According to vdW-DF-C09, ordered Mo0.75W0.25O3 [Cm] (remark: doubtful: it includes the strain energy of another functional's geometry) has a mixing enthalpy with respect to P21/m MoO3 and P21/m WO3 of 1.391 meV per atom.